Task: estimate the rVV10 result for ZrHf₂SSe₅ (P3m1) (uniaxial strain ε = +1% along [0001]).
Answer: E_strain 0.314 meV per atom and uniaxial tensile stress (negative in compression) 0.382 GPa

Task: estimate the DFT-r2SCAN result for Hf₆CN₃ (Pm) (biaxial ε_∥ = -0.75%, (100) plane).
Answer: calculated bandgap energy 0.00 eV

Q: What does DFT-PBE give for TiSO5 (Pnma) (+1.6% biaxial strain in the (100) plane)?
A: The E_strain is 2.855 meV per atom and the average in-plane stress (tensile positive) is 2.293 GPa.

Q: What does DFT-r2SCAN give for SiGe (Pmma)?
A: The energy per atom referenced to the I212121 atomic arrangement is 1.528 meV per atom.